With r2SCAN on HSE06 geometries, we obtain for a defect pair of a B vacancy defect and C incorporated on the B sublattice in BN (space group F-43m) (charge -1, spin 1/2, about Cs symmetry, nucleus: B with 4 N at 1.48 to 1.60 Å, 3.05 Å from the atom with the most spin, mean of 2 alike) (remark: in a test radical the isotropic part was over 25% off the all-electron value) an isotropic component of the boron-11 hyperfine interaction of -4.50 MHz and a dipolar hyperfine coupling T of ¹¹B (A∥ = a_iso + 2T) of 0.65 MHz.